Computed values

| compound | system | theory | remark | Hirshfeld charge on Rh in the product [e] |
|---|---|---|---|---|
| gas-phase reaction Rh(Me-amd)(CO)2 + H2S → RhH(Me-amd)(SH)(CO)2 | Me-amd: N,N'-dimethylacetamidinate | ωB97X-D3(BJ) | a species has a lower, rearranged form | 0.36 |